Computed values

Within DFT (r2SCAN), beta-NiZn [Pm-3m] is found to have a magnetic moment of 0.10 μB per atom.
Within r²SCAN+U, Co$_2$InSnO$_6$ [No. 146] is found to have an electron DOS mass m$_{de}$ of 0.22 m_0, an effective density of states in the conduction band at 300 K of 2.6e+18 per cm³, a CB1–CB2 separation within the CBM spin channel of 0.58 eV, an energy offset to the CBM of the other spin channel of 0.08 eV, a m$_h$* of 3.8 m_0 and a valence band DOS mass of 6.5 m_0.
Pd$_2$PtZn [No. 123] was studied in DFT (r2SCAN), where its modulus of the zinc nuclear quadrupole coupling e²Qq/h equals 3.30 MHz and its highest-frequency Zn NQR line equals 0.990 MHz.
ScTaCo$_2$Bi$_2$ [No. 31] was studied in DFT (r2SCAN), where its electron DOS mass m$_{de}$ equals 3.2 m_0, its effective density of states in the conduction band at 300 K equals 1.4e+20 per cm³, its energy separation to the next conduction band equals 0.00 eV, its m$_h$* equals 0.92 m_0, its valence band DOS mass equals 1.6 m_0 and its N$_v$ at 300 K equals 4.9e+19 per cm³.
TlRhMo2O8 [P-3m1] was studied in DFT (r2SCAN), where its average partial charge on thallium by Bader partitioning equals 0.88 e, its average partial charge on rhodium by Bader partitioning equals 1.65 e, its average partial charge on molybdenum by Bader partitioning equals 2.71 e and its average partial charge on oxygen by Bader partitioning equals -0.99 e.
Within r²SCAN+rVV10, BaCu$_2$Bi$_2$ [No. 129] is found to have a DOS at E$_F$ with SOC of 0.29 per eV per atom.
ordered NiSn$_{0.5}$Ge$_{0.5}$ [No. 57] was studied in DFT (r2SCAN) (remark: metallic, and in good metals electrons carry most of the heat), where its bulk-to-shear modulus ratio equals 2.83, its longitudinal sound velocity equals 4.74 km s⁻¹, its v$_t$ equals 2.32 km s⁻¹, its average sound velocity equals 2.61 km s⁻¹, its Debye temperature T$_D$ equals 314 K and its minimum lattice contribution to the thermal conductivity equals 0.85 W/(m K).
Within DFT (r2SCAN), Pd$_5$Zn$_2$Al [No. 139] is found to have a number of 4d electrons per palladium atom in filled states of 9.5, a band center ε_4d − E$_F$ of occupied Pd states of -3.14 eV, a number of 3d electrons per zinc atom in filled states of 10, a band center ε_3d − E$_F$ of occupied Zn states of -7.48 eV, a number of 3p electrons per aluminum atom in filled states of 2.0 and a band center ε_3p − E$_F$ of occupied Al states of -3.95 eV.